First-principles data

When a bismuth-on-titanium substitution (Bi_Ti) in Ti33.33O66.67 glass (averaged over sites) is calculated with HSE06 (remark: this method failed its lab check; a learned potential made the glass), the (+/0) CTL above the VBM is 2.26 eV, the (+/0) CTL below the CBM is 1.98 eV, the (0/-) CTL above the VBM is 1.52 eV, the (0/-) CTL below the CBM is 2.72 eV, the (+/-) CTL above the VBM is 1.89 eV and the (+/-) CTL below the CBM is 2.35 eV. We ran r2SCAN+rVV10 on 64.9SiO2·21.6Al2O3·13.5Y2O3 glass (remark: a learned potential made the glass) and found that its mean Born effective charge (BEC) on aluminum atoms is 2.73 e, its mean Born effective charge (BEC) on oxygen atoms is -1.79 e, its mean Born effective charge (BEC) on silicon atoms is 3.17 e and its mean Born effective charge (BEC) on yttrium atoms is 3.58 e.